Calculated properties

crystal; case; theory; remark; average polar shift of Ti in the a direction [Å]; avg. Ti polar shift ∥ b [Å]; average c-axis polar displacement of titanium atoms [Å]
perovskite modification of BaTiO3; P4mm phase in a (001) film epitaxially constrained to the LaNiO3 lattice, pseudocubic setting with a ≤ b; PBEsol; not checked against measurements; 0.000; 0.000; 0.352